Calculated properties

crystal  system  theory  remark  result
electron-impact ion-pair formation from gas-phase IrH₂F giving IrHF⁺ and H⁻  -  PBE0-D3(BJ)//ωB97X-D3(BJ)  not checked against measurements  thermochemical threshold at 0 K 11.83 eV
interstitial O₂ molecule in a-InGaZnO of composition In:Ga:Zn = 1:2:1  next to a void, where at charge 0 it settles as molecular O₂ in the triplet state, both O atoms lacking bonds to metal cations  HSE06 (relaxed in HSE06)  a learned potential made the glass; not checked against measurements, and a related check on crystals missed; one site in one model; includes a lasting rearrangement of the glass  Ec − ε(0/2-) 0.90 eV; Ec − ε(-/2-) 1.00 eV
loss of one H atom from adsorbed CH₃NH₂ to the Ru(101̄5) surface, leaving CH₂NH₂* and H*  -  harmonic transition-state theory on r2SCAN+rVV10//rev-vdW-DF2  the same calculation in rev-vdW-DF2 missed its lab check on barriers  200 °C forward rate constant, log10(k/s⁻¹) 8.6; 300 °C forward rate constant, log10(k/s⁻¹) 9.1; 400 °C forward rate constant, log10(k/s⁻¹) 9.5; common logarithm of the rate constant of the back reaction in s⁻¹ per site, at 300 °C and unit coverages 4.2; log10 of the reactive uptake coefficient per gas-surface collision at T = 300 °C 0.0
amorphous HfO₂ network  one Kr atom, at one supercell's bottleneck, with a closest Kr–O contact of 2.43 Å and its centre 1.18 Å from the nearest atom of the empty host  rev-vdW-DF2 on r2SCAN+rVV10 geometries  not checked against measurements; a learned potential made the glass; bonds of the glass change; the gas only turns or shifts at the saddle; the barrier is only a lower bound for its path; a lower path may be missing  gas permeation barrier, taken as the maximum insertion energy along the easiest path through the glass with respect to the free gas 7.30 eV; diffusion energy barrier ΔE_diff (top of the easiest pathway through the glass, with the lowest-energy site as zero) 4.94 eV